DFT results

crystal & symmetry & theory & result & experimental value \\
\hline
Ba$_8$Sr$_7$ZrO$_4$(O$_2$)$_{14}$ & P1 & HSE & calculated lowest direct bandgap 2.69 eV & - \\
Bi2GeTe4 & R-3m & HSE & calculated lowest direct bandgap 1.22 eV; calculated E$_g$ (with SOC) 0.27 eV & band gap = 0.2 eV (0 K), band gap = 0.18 eV \\